Relaxed structures from a DFT study of these cases:
- an O vacancy with added H near the interface of Hf0.5Zr0.5O2/SiO2 on Si(001)
- an O vacancy near the interface of Hf0.5Zr0.5O2/SiO2 on Si(001)

They can include metastable forms and reference structures, such as a clean host or a free molecule. Learned potentials proposed many of the starting structures, and made any amorphous part.

A periodic cell (H5Hf17O129Si122Zr16, charge +1), relaxed in r2SCAN:
289
Lattice="10.8885 0 0 0 10.8885 0 1.0861 -0.355 38.0228" pbc="T T T"
O 2.872 2.756 0.115
O 8.334 8.132 0.171
Si 4.051 3.88 0.278
Si 9.476 9.29 0.257
Si 1.615 1.755 0.408
Si 2.025 7.072 0.386
Si 4.12 9.41 0.407
Si 7.223 6.986 0.482
Si 7.533 1.822 0.566
Si 9.203 3.601 0.592
Si 0.258 8.173 1.539
Si 2.848 0.076 1.606
Si 5.693 2.806 1.643
Si 8.503 0.043 1.71
Si 3.053 5.486 1.722
Si 5.653 8.215 1.727
Si 0.123 2.79 1.841
Si 8.332 5.408 1.788
Si 4.289 1.406 2.97
Si 9.801 6.821 2.993
Si 1.547 9.56 2.993
Si 7.049 9.596 3.037
Si 6.946 4.13 3.15
Si 1.578 4.184 3.067
Si 4.365 6.832 3.125
Si 9.804 1.322 3.187
Si 5.647 0.054 4.376
Si 8.367 2.734 4.434
Si 2.946 2.767 4.373
Si 0.232 5.519 4.437
Si 2.931 8.218 4.38
Si 8.419 8.194 4.364
Si 0.275 -0.022 4.489
Si 5.667 5.495 4.53
Si 1.623 1.403 5.787
Si 6.997 1.393 5.777
Si 4.269 4.112 5.8
Si 9.749 4.123 5.772
Si 1.584 6.878 5.779
Si 7.075 6.868 5.803
Si 9.749 9.529 5.79
Si 4.3 9.575 5.76
Si 8.377 0.029 7.11
Si 0.23 2.761 7.13
Si 5.652 2.759 7.138
Si 2.926 5.506 7.132
Si 5.676 8.224 7.135
Si 2.967 0.05 7.159
Si 8.41 5.483 7.163
Si 0.221 8.194 7.162
Si 4.325 1.413 8.529
Si 9.73 1.395 8.475
Si 1.579 4.148 8.491
Si 7.013 4.117 8.497
Si 4.305 6.848 8.492
Si 9.761 6.842 8.539
Si 1.581 9.568 8.501
Si 7.039 9.583 8.502
Si 11.073 0.025 9.836
Si 2.966 2.82 9.846
Si 5.705 0.058 9.875
Si 8.362 2.741 9.852
Si 5.655 5.479 9.859
Si 11.118 5.476 9.886
Si 2.96 8.22 9.861
Si 8.382 8.217 9.875
Si 1.571 1.427 11.098
Si 9.708 4.111 11.196
Si 1.602 6.855 11.224
Si 6.997 6.853 11.21
Si 4.354 9.579 11.21
Si 7.033 1.402 11.29
Si 4.327 4.143 11.283
Si 9.718 9.582 11.265
Si 2.981 0.142 12.431
Si 11.076 2.704 12.474
Si 8.353 5.493 12.549
Si 2.979 5.551 12.624
Si 5.68 8.205 12.623
Si 11.119 8.212 12.571
Si 8.34 0.012 12.694
Si 5.685 2.769 12.674
Si 1.678 9.637 13.748
Si 1.541 4.104 13.764
Si 9.723 6.853 13.903
Si 4.281 1.383 13.98
Si 9.779 1.369 13.961
Si 7.041 4.169 14.022
Si 4.283 6.936 14.074
Si 6.987 9.53 14.118
Si 2.613 2.578 15.14
Si 10.927 5.259 15.095
Si 0.564 0.215 15.161
Si 8.739 3.038 15.218
Si 3.304 8.801 15.207
Si 5.102 10.441 15.243
Si 5.891 5.783 15.345
Si 8.218 7.906 15.388
O 1.562 1.424 15.612
O 9.849 4.153 15.726
O 7.067 6.821 15.829
H 0.789 5.915 16.191
O 8.158 2.316 16.576
O 2.944 3.321 16.556
O 11.245 10.309 16.588
H 5.397 -0.057 16.654
O 5.189 5.294 16.744
O 2.522 8.662 16.681
O 8.972 8.288 16.806
Si 1.356 9.424 17.523
O 9.891 6.132 18.045
Si 7.855 2.786 18.081
O 6.35 3.391 18.132
Si 2.446 3.481 18.083
Si 9.764 7.745 18.11
O 0.964 4.195 18.168
Si 5.266 4.598 18.186
O 11.255 8.358 18.241
O 9.109 3.702 18.581
O 2.115 10.322 18.646
O 3.757 4.256 18.716
Si 10.393 4.733 18.707
O 2.34 2.062 18.837
O 7.719 1.477 19.029
O 5.953 5.573 19.302
O 8.902 8.238 19.437
Si 1.968 0.713 19.628
O 6.393 10.157 19.945
O 11.274 0.772 20.035
Si 7.334 0.548 20.256
O 10.608 5.022 20.28
O 8.897 -0.154 20.584
Si 9.025 9.007 20.844
Si 6.282 5.352 20.859
O 2.843 0.58 20.977
Si 10.169 0.916 21.165
Hf 5.784 8.868 21.334
O 9.683 2.425 21.366
O 7.804 5.063 21.379
O 5.3 4.206 21.495
O 6.1 6.822 21.513
O 7.01 1.241 21.649
O 10.397 8.89 21.563
O 3.242 5.741 21.755
Zr 9.725 4.369 21.862
O 3.958 8.299 21.929
O 7.787 8.674 21.873
O 2.883 3.114 22.29
Si 3.905 4.36 22.296
O 1.431 7.569 22.339
Si 2.934 7.155 22.466
O 10.534 0.332 22.615
H 9.597 6.532 22.603
O 5.267 10.348 22.617
Hf 3.119 1.014 22.891
O 11.286 4.634 23.138
Zr 7.627 6.611 23.176
Zr 11.478 9.194 23.235
O 2.448 9.959 23.349
Hf 6.572 0.849 23.589
O 4.914 1.961 23.654
O 1.459 1.75 23.752
O 3.861 4.595 23.943
O 8.869 4.756 23.938
O 6.489 5.076 23.861
O 8.476 1.933 24.007
O 5.87 7.654 24.019
O 3.336 7.197 24.119
Hf 1.846 3.767 24.247
Zr 4.387 9.186 24.189
Hf 10.41 1.41 24.455
Zr 10.419 5.991 24.688
O 8.646 7.367 24.76
O 11.428 7.812 24.791
O 6.227 10.151 24.893
O 10.728 10.414 24.941
Zr 7.522 3.612 25.045
Hf 5.072 5.977 25.027
O 3.688 0.318 25.086
O 11.047 3.11 25.425
O 1.41 5.465 25.416
O 6.623 1.662 25.564
Zr 4.583 2.213 25.81
O 2.723 2.945 25.965
O 5.618 4.025 25.962
Hf 2.141 7.268 26.081
O 3.714 8.742 26.095
O 6.688 6.27 26.389
O 8.562 9.676 26.506
O 3.776 6.022 26.568
O 9.805 5.994 26.609
Hf 8.302 7.538 26.781
Zr 6.778 10.586 26.805
O 1.415 0.718 26.93
O 9.864 1.339 26.901
O 8.038 3.721 26.936
O 1.326 9.062 26.985
Hf 10.469 10.211 26.957
Zr 3.007 10.448 26.974
Hf 1.003 2.667 27.29
O 4.747 0.824 27.382
O 6.489 8.756 27.619
Zr 6.536 4.886 27.944
O 10.017 8.024 27.982
O 1.865 6.783 28.117
O 7.31 1.066 28.224
O 10.41 3.859 28.235
Hf 8.903 2.41 28.386
O 2.313 3.727 28.398
O 4.953 3.598 28.46
Zr 3.401 5.448 28.568
O 8.091 6.162 28.572
Hf 10.012 5.822 28.752
O 5.261 6.351 28.936
O 2.809 9.677 28.966
O 10.634 10.334 28.996
Zr 0.878 8.482 29.093
Zr 5.651 1.829 29.282
O 0.955 1.85 29.408
O 7.36 3.412 29.423
Hf 5.806 8.295 29.475
O 5.456 10.449 29.733
O 3.763 1.472 29.945
O 11.032 6.927 30.163
O 9.297 1.837 30.292
Hf 2.396 2.934 30.305
O 7.426 8.177 30.447
O 2.928 5.064 30.453
Hf 3.652 10.336 30.608
Zr 10.925 0.488 30.711
O 9.595 4.646 30.765
O 4.437 8.44 30.964
O 0.949 9.338 31.001
O 5.867 2.521 31.303
Zr 7.965 3.247 31.456
O 2.018 0.856 31.681
O 1.072 3.645 31.728
Si 10.605 4.488 32.008
Si 7.74 8.394 32.019
O 7.101 4.947 32.12
O 3.528 3.343 32.156
O 2.425 7.197 32.339
O 9.199 7.838 32.297
Hf 11.186 7.85 32.255
O 9.904 0.113 32.401
O 7.494 9.948 32.37
Si 4.877 2.592 32.602
Zr 2.547 5.161 32.579
O 7.819 1.7 32.675
O 11.256 5.797 32.679
O 6.525 7.591 32.836
O 3.261 9.83 32.771
Si 8.412 0.244 33.015
O 4.33 1.099 32.969
O 4.759 5.934 33.038
Hf 4.089 7.938 33.05
Si 2.811 0.471 33.08
O 9.771 3.594 33.115
Si 6.411 5.934 33.17
O 5.478 3.327 33.923
O 11.223 8.726 34.015
O 1.973 0.776 34.388
O 2.447 5.218 34.528
O 8.236 0.072 34.628
O 7.228 5.824 34.572
Si 10.002 3.439 34.785
O 3.435 7.625 34.896
O 11.528 2.878 35.109
O 8.8 2.514 35.299
O 9.672 4.918 35.334
O 9.283 7.473 35.309
O 3.505 2.566 35.382
Si 1.981 1.964 35.511
Si 5.131 2.824 35.461
Si 8.52 6.062 35.548
Si 10.77 8.158 35.455
Si 7.818 1.259 35.647
O 6.208 1.592 35.612
Si 2.459 6.479 35.551
O 11.841 7.003 35.822
O 5.455 3.844 36.689
O 10.822 9.254 36.676
O 1.888 1.29 36.977
O 2.892 5.911 37.005
O 7.9 6 37.045
O 8.187 0.81 37.139
H 5.851 9.624 37.215
H 10.766 3.658 37.277
O 4.12 7.921 37.952

A periodic cell (H5Hf17O129Si122Zr16, charge +1), relaxed in r2SCAN:
289
Lattice="10.8885 0 0 0 10.8885 0 1.0861 -0.355 38.0228" pbc="T T T"
O 2.878 2.742 0.115
O 8.344 8.111 0.191
Si 4.049 3.877 0.279
Si 9.477 9.278 0.284
Si 1.619 1.746 0.424
Si 2.028 7.061 0.392
Si 4.131 9.391 0.406
Si 7.224 6.977 0.515
Si 7.532 1.816 0.588
Si 9.213 3.592 0.604
Si 2.865 0.066 1.605
Si 0.274 8.171 1.552
Si 8.515 0.039 1.726
Si 5.701 2.814 1.654
Si 3.063 5.481 1.728
Si 5.665 8.217 1.746
Si 8.35 5.4 1.803
Si 0.138 2.789 1.857
Si 4.309 1.399 2.971
Si 9.825 6.813 3.003
Si 1.573 9.554 3
Si 1.6 4.177 3.078
Si 4.384 6.823 3.132
Si 7.07 9.591 3.054
Si 9.827 1.315 3.197
Si 6.965 4.125 3.164
Si 5.674 0.057 4.383
Si 8.395 2.731 4.44
Si 2.976 2.761 4.378
Si 0.262 5.517 4.446
Si 2.961 8.215 4.386
Si 8.451 8.191 4.374
Si 0.309 -0.025 4.495
Si 5.695 5.495 4.54
Si 1.66 1.397 5.793
Si 7.032 1.389 5.783
Si 4.303 4.106 5.803
Si 9.783 4.116 5.775
Si 1.622 6.874 5.783
Si 7.111 6.863 5.811
Si 9.79 9.524 5.797
Si 4.337 9.57 5.762
Si 8.423 0.03 7.111
Si 0.271 2.759 7.132
Si 5.697 2.762 7.141
Si 2.968 5.504 7.133
Si 5.721 8.226 7.138
Si 3.013 0.048 7.162
Si 8.453 5.479 7.168
Si 0.27 8.192 7.166
Si 4.379 1.411 8.525
Si 9.78 1.391 8.477
Si 1.62 4.149 8.489
Si 7.064 4.111 8.505
Si 4.356 6.842 8.489
Si 9.814 6.836 8.536
Si 1.64 9.559 8.506
Si 7.095 9.581 8.502
Si 11.13 0.017 9.83
Si 3.02 2.825 9.829
Si 5.771 0.065 9.868
Si 8.423 2.741 9.86
Si 5.715 5.486 9.858
Si 11.166 5.476 9.893
Si 3.026 8.212 9.866
Si 8.447 8.215 9.868
Si 1.63 1.429 11.072
Si 9.756 4.119 11.214
Si 1.659 6.85 11.227
Si 7.072 6.856 11.207
Si 4.444 9.572 11.198
Si 7.107 1.393 11.296
Si 4.38 4.147 11.263
Si 9.79 9.567 11.264
Si 3.052 0.135 12.377
Si 11.145 2.702 12.458
Si 5.752 2.788 12.641
Si 8.403 5.507 12.579
Si 3.042 5.551 12.618
Si 5.8 8.227 12.627
Si 11.189 8.206 12.587
Si 8.43 -0.007 12.698
Si 1.767 9.649 13.721
Si 1.616 4.079 13.755
Si 4.374 1.359 13.899
Si 9.868 1.358 13.946
Si 9.811 6.838 13.944
Si 7.062 4.182 14.034
Si 4.37 6.962 14.021
Si 7.143 9.507 14.174
Si 2.732 2.536 15.073
Si 10.978 5.19 15.096
Si 3.459 8.856 15.129
Si 0.664 0.213 15.153
Si 8.75 2.993 15.172
Si 5.24 10.472 15.19
Si 5.918 5.833 15.356
Si 8.361 7.848 15.524
O 1.67 1.415 15.626
O 9.866 4.102 15.701
O 7.15 6.799 15.841
H 0.808 5.843 16.214
O 3.204 3.318 16.427
O 8.092 2.22 16.469
O 11.337 10.234 16.544
H 5.447 -0.005 16.609
O 2.781 8.797 16.646
O 5.113 5.532 16.755
O 9.075 8.03 17.031
Si 1.493 9.36 17.443
Si 2.654 3.416 17.939
O 6.545 3.751 17.916
Si 7.829 2.779 17.959
O 1.14 4.044 17.99
O 0.687 8.061 17.969
Si 5.341 4.792 18.165
Si 10.084 7.494 18.183
O 10.133 5.88 18.273
O 9.249 3.433 18.402
O 2.535 1.94 18.56
O 3.884 4.227 18.678
Si 10.568 4.359 18.659
O 2.016 10.236 18.705
O 7.339 1.635 18.973
O 5.942 5.773 19.324
Si 2.033 0.75 19.5
O 9.709 8.015 19.725
O 6.444 10.2 19.864
O 11.411 1.043 20.041
Si 7.371 0.614 20.204
O 10.789 4.168 20.245
O 8.947 0.208 20.332
O 3.019 0.71 20.773
Si 6.438 5.646 20.856
H 10.539 6.063 20.958
Si 10.215 0.829 21.073
Si 10.35 7.492 21.112
O 3.774 8.366 21.107
O 7.901 4.999 21.159
Hf 5.633 9.139 21.256
O 6.516 7.212 21.398
O 2.812 5.954 21.47
O 1.028 8.048 21.461
O 6.888 1.213 21.625
O 5.249 4.819 21.623
Si 2.618 7.522 21.828
O 9.908 2.22 21.938
Zr 9.698 4.277 21.856
O 2.999 3.366 22.234
Si 3.741 4.802 22.172
O 10.553 -0.122 22.358
O 9.56 7.784 22.497
Hf 3.168 1.198 22.638
O 4.779 10.49 22.595
O 7.081 9.457 22.699
O 11.245 4.919 23.076
O 2.259 10.269 23.25
O 1.41 1.926 23.386
Zr 7.384 7.516 23.365
O 2.606 7.832 23.44
Zr 11.491 9.221 23.441
Hf 6.54 0.605 23.518
O 4.885 1.897 23.68
O 3.626 5.127 23.797
O 6.752 5.559 23.901
Hf 10.362 1.474 23.968
O 8.336 1.741 24.021
O 8.985 4.452 23.963
O 5.351 7.72 24.015
Hf 1.789 3.871 24.118
Zr 4.024 9.365 24.212
Zr 10.205 5.943 24.818
O 11.283 7.779 24.853
O 10.723 10.594 24.878
Zr 7.462 3.523 24.984
Hf 5.124 5.926 25.041
O 8.557 7.467 24.974
O 5.93 10.091 25.015
O 3.488 0.301 25.225
O 10.992 2.97 25.236
O 1.203 5.408 25.506
O 6.551 1.565 25.591
O 5.514 3.965 25.618
Zr 4.506 2.112 25.76
O 2.676 3.011 25.776
O 3.393 8.691 26.04
Hf 1.93 7.206 26.207
O 3.643 6.07 26.496
O 6.585 6.292 26.526
O 8.547 9.734 26.6
O 9.675 5.96 26.712
Zr 6.699 10.629 26.818
O 7.884 3.687 26.911
O 1.409 0.773 27.048
Hf 8.211 7.582 26.986
Hf 10.42 10.423 26.956
O 9.882 1.468 27.1
Hf 0.871 2.714 27.147
O 1.129 9.083 27.065
Zr 2.915 10.413 27.079
O 4.694 0.762 27.425
O 6.454 8.764 27.69
Zr 6.508 4.912 28.033
O 10.354 3.894 28.241
O 1.717 6.727 28.161
O 9.873 7.885 28.197
O 7.249 1.101 28.262
O 2.254 3.632 28.333
O 4.911 3.578 28.323
Hf 8.831 2.481 28.478
Zr 3.319 5.373 28.516
O 8.001 6.126 28.722
Hf 9.948 5.819 28.896
O 5.135 6.334 28.959
O 2.718 9.614 29.045
O 10.499 10.314 29.008
Zr 11.624 8.496 29.158
Zr 5.571 1.826 29.269
O 11.684 1.86 29.5
O 7.26 3.452 29.485
Hf 5.71 8.284 29.521
O 5.379 10.441 29.773
O 3.671 1.462 29.928
Hf 2.279 2.902 30.292
O 11.024 6.896 30.274
O 9.161 1.847 30.371
O 2.83 5.019 30.396
O 7.324 8.156 30.498
Zr 10.812 0.479 30.749
Hf 3.586 10.341 30.658
O 9.529 4.638 30.812
O 4.373 8.446 31.021
O 11.684 9.349 31.051
O 5.784 2.501 31.306
Zr 7.869 3.224 31.528
O 1.934 0.838 31.703
O 1.009 3.653 31.765
O 3.455 3.337 32.145
Si 10.535 4.474 32.063
Si 7.661 8.389 32.064
O 7.037 4.951 32.163
O 9.122 7.833 32.332
Hf 11.112 7.828 32.307
O 2.358 7.179 32.353
O 7.424 9.946 32.399
O 9.819 0.154 32.465
Si 4.791 2.574 32.604
Zr 2.479 5.146 32.581
O 7.695 1.692 32.756
O 11.174 5.779 32.753
O 3.165 9.813 32.804
O 6.452 7.593 32.897
O 4.241 1.077 32.959
Si 8.323 0.243 33.069
Si 2.718 0.456 33.105
O 4.693 5.926 33.063
Hf 4.016 7.927 33.084
O 9.697 3.563 33.152
Si 6.343 5.933 33.216
O 5.406 3.299 33.925
O 11.171 8.716 34.058
O 1.902 0.769 34.42
O 2.393 5.201 34.53
O 7.162 5.818 34.617
O 8.156 0.043 34.678
Si 9.94 3.418 34.824
O 3.36 7.613 34.924
O 11.471 2.869 35.142
O 8.746 2.487 35.341
O 9.23 7.461 35.341
O 3.448 2.562 35.395
O 9.606 4.899 35.362
Si 1.927 1.959 35.541
Si 5.076 2.815 35.473
Si 10.721 8.138 35.492
O 6.147 1.581 35.643
Si 8.463 6.051 35.584
Si 2.398 6.451 35.57
Si 7.754 1.24 35.692
O 11.777 6.963 35.847
O 5.42 3.85 36.683
O 10.803 9.243 36.701
O 1.863 1.282 37.007
O 2.858 5.894 37.018
O 7.864 5.992 37.087
O 8.134 0.794 37.181
H 5.863 9.597 37.211
H 10.774 3.658 37.292
O 4.138 7.894 37.948

A periodic cell (H5Hf17O129Si122Zr16, net moment 1 μB), relaxed in r2SCAN:
289
Lattice="10.8885 0 0 0 10.8885 0 1.0861 -0.355 38.0228" pbc="T T T"
O 2.86 2.744 0.137
O 8.326 8.125 0.199
Si 4.039 3.87 0.276
Si 9.469 9.282 0.259
Si 1.6 1.744 0.408
Si 2.016 7.064 0.378
Si 4.116 9.403 0.417
Si 7.213 6.979 0.493
Si 7.519 1.813 0.568
Si 9.193 3.591 0.599
Si 0.252 8.163 1.54
Si 2.837 0.067 1.611
Si 5.682 2.799 1.649
Si 8.494 0.034 1.713
Si 3.041 5.476 1.719
Si 5.645 8.206 1.74
Si 0.112 2.777 1.848
Si 8.322 5.397 1.797
Si 4.282 1.394 2.974
Si 9.797 6.809 2.997
Si 1.54 9.546 2.998
Si 7.045 9.586 3.045
Si 1.571 4.171 3.068
Si 4.354 6.817 3.128
Si 9.795 1.309 3.193
Si 6.937 4.117 3.158
Si 5.64 0.041 4.383
Si 8.36 2.72 4.441
Si 2.939 2.754 4.377
Si 0.226 5.504 4.44
Si 2.923 8.203 4.386
Si 8.415 8.181 4.369
Si 0.268 -0.037 4.494
Si 5.657 5.482 4.536
Si 1.617 1.387 5.791
Si 6.991 1.377 5.785
Si 4.262 4.096 5.805
Si 9.744 4.106 5.777
Si 1.579 6.86 5.785
Si 7.069 6.852 5.808
Si 9.745 9.512 5.798
Si 4.295 9.557 5.765
Si 8.372 0.011 7.119
Si 0.224 2.743 7.137
Si 5.647 2.744 7.143
Si 2.921 5.487 7.14
Si 5.672 8.206 7.142
Si 2.962 0.032 7.164
Si 8.404 5.465 7.168
Si 0.216 8.174 7.168
Si 4.324 1.393 8.532
Si 9.726 1.375 8.483
Si 1.573 4.129 8.499
Si 7.01 4.097 8.504
Si 4.304 6.825 8.5
Si 9.755 6.822 8.544
Si 1.579 9.544 8.506
Si 7.037 9.562 8.512
Si 11.068 -0.004 9.84
Si 2.965 2.798 9.848
Si 5.703 0.04 9.88
Si 8.357 2.721 9.861
Si 5.658 5.459 9.87
Si 11.109 5.456 9.895
Si 2.96 8.197 9.866
Si 8.378 8.192 9.886
Si 1.572 1.396 11.092
Si 9.696 4.094 11.207
Si 1.596 6.835 11.229
Si 7 6.829 11.231
Si 4.359 9.555 11.213
Si 7.035 1.376 11.3
Si 4.328 4.117 11.286
Si 9.715 9.554 11.278
Si 2.977 0.108 12.428
Si 11.07 2.67 12.457
Si 2.975 5.527 12.618
Si 8.35 5.471 12.584
Si 5.686 8.193 12.638
Si 11.12 8.19 12.588
Si 8.339 -0.02 12.71
Si 5.686 2.742 12.681
Si 1.539 4.06 13.734
Si 1.677 9.62 13.764
Si 9.741 6.827 13.937
Si 4.284 1.336 13.97
Si 9.793 1.337 13.956
Si 7.029 4.135 14.048
Si 4.269 6.925 14.061
Si 7 9.5 14.158
Si 2.623 2.545 15.11
Si 10.949 5.207 15.095
Si 0.57 0.193 15.19
Si 8.745 2.991 15.218
Si 3.287 8.772 15.232
Si 5.864 5.776 15.335
Si 5.097 10.409 15.263
Si 8.24 7.866 15.445
O 1.571 1.406 15.633
O 9.862 4.106 15.708
O 7.067 6.784 15.795
H 0.85 5.833 16.179
O 3.006 3.359 16.465
O 8.198 2.233 16.559
O 11.23 10.264 16.598
H 5.382 -0.062 16.666
O 5.123 5.401 16.74
O 2.489 8.62 16.692
O 8.941 8.152 16.913
Si 1.317 9.367 17.555
Si 2.565 3.412 18.021
O 6.464 3.552 17.954
O 10.013 5.964 17.997
Si 7.868 2.75 18.055
O 1.051 4.032 18.178
Si 5.307 4.662 18.157
Si 9.784 7.559 18.17
O 11.227 8.283 18.262
O 2.637 1.932 18.64
O 9.21 3.533 18.575
O 3.821 4.234 18.677
Si 10.478 4.572 18.707
O 2.061 10.251 18.689
O 7.496 1.516 19.001
O 5.943 5.607 19.312
Si 2.094 0.732 19.564
O 8.939 7.824 19.568
O 11.441 1.126 19.914
O 6.583 10.099 19.957
Si 7.516 0.519 20.256
O 10.664 4.885 20.279
O 9.099 0.118 20.415
Si 6.364 5.265 20.838
O 2.953 0.577 20.914
Si 10.348 0.908 21.052
Si 9.114 8.091 21.149
O 7.847 4.714 21.161
Hf 5.909 8.855 21.318
O 5.319 4.18 21.472
O 6.311 6.74 21.527
O 10.395 8.831 21.602
O 7.128 1.19 21.659
O 3.287 5.747 21.738
O 10.005 2.344 21.806
H 9.195 6.702 21.844
Zr 9.721 4.322 21.876
O 4.085 8.249 21.893
O 7.824 8.633 22.018
O 2.889 3.137 22.208
Si 3.931 4.355 22.261
O 1.521 7.614 22.263
O 10.912 0.206 22.395
Si 3.013 7.168 22.444
O 5.377 10.3 22.596
Hf 3.192 1.043 22.838
O 11.29 4.788 23.134
Zr 0.682 9.198 23.2
O 2.546 9.957 23.304
Zr 7.532 6.686 23.364
Hf 6.61 0.863 23.562
O 4.963 1.968 23.554
O 1.558 1.802 23.714
O 8.872 4.996 23.82
O 3.868 4.574 23.919
O 6.464 5.041 23.865
Hf 10.438 1.51 24.016
O 8.442 2.043 23.983
O 3.363 7.206 24.106
O 5.883 7.629 24.1
Hf 1.855 3.813 24.2
Zr 4.41 9.237 24.204
Zr 10.449 6.005 24.816
O 8.754 7.482 24.768
O 11.464 7.827 24.768
O 10.645 10.615 24.823
O 6.261 10.169 24.911
O 3.733 0.326 25.018
Zr 7.489 3.62 25.075
Hf 5.035 5.936 25.065
O 10.97 3.106 25.271
O 6.613 1.709 25.544
O 1.421 5.484 25.478
Zr 4.496 2.192 25.747
O 2.644 3.045 25.944
O 5.597 4.061 26.018
Hf 2.16 7.337 26.103
O 3.726 8.773 26.107
O 6.725 6.303 26.349
O 3.768 6.058 26.589
O 8.627 9.756 26.572
O 9.765 5.991 26.654
Zr 6.794 -0.23 26.82
Hf 8.308 7.617 26.824
O 1.438 0.804 26.929
O 1.27 9.134 26.947
Hf 10.525 10.44 26.88
O 8.021 3.765 26.951
Zr 3.051 10.535 26.969
O 9.929 1.486 27.091
Hf 0.922 2.742 27.197
O 4.824 0.808 27.395
O 6.542 8.794 27.628
Zr 6.499 4.933 27.947
O 1.872 6.857 28.115
O 9.969 7.93 28.085
O 7.327 1.143 28.24
O 10.398 3.949 28.26
O 2.245 3.754 28.395
Hf 8.896 2.518 28.462
O 4.891 3.693 28.537
Zr 3.369 5.46 28.581
O 8.024 6.205 28.599
Hf 9.949 5.879 28.833
O 5.222 6.41 28.921
O 2.767 9.707 28.958
O 10.592 10.339 28.958
Zr 0.834 8.524 29.064
Zr 5.618 1.877 29.231
O 0.888 1.876 29.437
O 7.303 3.481 29.455
Hf 5.795 8.331 29.466
O 5.435 10.46 29.736
O 3.727 1.487 29.912
O 11.054 6.947 30.21
Hf 2.35 2.943 30.278
O 9.245 1.887 30.361
O 2.885 5.095 30.463
O 7.397 8.195 30.471
Hf 3.625 10.355 30.586
Zr 10.884 0.494 30.686
O 9.544 4.683 30.803
O 4.419 8.457 30.968
O 0.902 9.368 30.992
O 5.839 2.513 31.308
Zr 7.909 3.251 31.483
O 1.986 0.87 31.675
O 1.039 3.672 31.73
Si 10.571 4.504 32.028
Si 7.713 8.415 32.037
O 3.495 3.356 32.148
O 7.076 4.965 32.153
Hf 11.163 7.864 32.233
O 2.392 7.21 32.343
O 9.173 7.859 32.317
O 9.877 0.133 32.404
O 7.464 9.968 32.393
Si 4.838 2.598 32.592
Zr 2.508 5.17 32.563
O 7.779 1.719 32.735
O 11.22 5.811 32.71
O 3.223 9.839 32.77
O 6.501 7.613 32.864
Si 8.393 0.261 33.026
O 4.289 1.112 32.982
O 4.735 5.953 33.049
Hf 4.06 7.955 33.03
Si 2.771 0.479 33.068
O 9.752 3.6 33.141
Si 6.382 5.959 33.188
O 5.441 3.329 33.923
O 11.208 8.727 34.021
O 1.942 0.785 34.387
O 2.43 5.221 34.528
O 8.237 0.071 34.647
O 7.198 5.843 34.597
Si 9.983 3.446 34.799
O 3.416 7.64 34.899
O 11.508 2.886 35.139
O 8.79 2.519 35.338
O 9.267 7.477 35.335
O 3.485 2.562 35.407
O 9.648 4.92 35.362
Si 1.959 1.963 35.513
Si 5.111 2.82 35.453
Si 2.448 6.486 35.538
Si 10.76 8.157 35.452
O 6.194 1.594 35.618
Si 8.498 6.068 35.558
Si 7.804 1.26 35.651
O 11.83 7.006 35.842
O 5.437 3.834 36.693
O 10.806 9.251 36.686
O 1.872 1.281 36.983
O 2.887 5.914 36.998
O 7.881 6.002 37.062
O 8.156 0.804 37.152
H 5.852 9.62 37.23
H 10.765 3.658 37.292
O 4.118 7.914 37.966
